We ran r2SCAN+rVV10 on a surface Ga atom (bonded to 3 As, and to Cl of the adsorbate; 0.5 Å below the adsorbate-free surface's top heavy atom) beside intact adsorbed HfCl4 on bare GaAs(110) (coverage 0.74 per nm²) and found that its length of the shortest gallium–arsenic bond is 2.43 Å, its length of the longest gallium–arsenic bond is 2.44 Å and its Ga–Cl bond length to the adsorbate is 2.60 Å.